Sr3CuAu3 (space group C2/m)
functional: r2SCAN
calculated band gap: 0.0 eV

ScCeK2S4 (space group P2/m)
functional: HSE06
calculated band gap: 2.5 eV

PuZn3Rb2F12 (space group R-3m)
functional: HSE06
calculated band gap: 3.4 eV

CoNbHfSi2 (space group C2/m)
functional: HSE06
calculated band gap: 0.0 eV

ZrInCuSe3 (space group P21/m)
functional: HSE06
calculated band gap: 0.8 eV

PuPbLiO5 (space group C2/c)
functional: r2SCAN
calculated band gap: 1.7 eV

Ca3SeO6 (space group R-3)
functional: HSE06
calculated band gap: 4.2 eV

UHf2Se6 (space group C2/m)
functional: r²SCAN+rVV10
calculated band gap: 0.0 eV